Computed values

At the r2SCAN+rVV10 level, the copper gold selenide CuAuSe in C2/c shows a calculated E_g^dir of 0.45 eV. At the r2SCAN+rVV10 level, the hafnium phosphide Hf₃P₄ in P4/mmm shows a calculated energy band gap of 0.0 eV. At the r2SCAN+rVV10 level, a (101) slab of mercury beryllium telluride HgBeTe₂ in P4₂/m shows an IP of 5.7 eV. According to DFT-HSE06, the chromium chloride CrCl₂ in I4₁/a has a calculated energy band gap of 3.5 eV.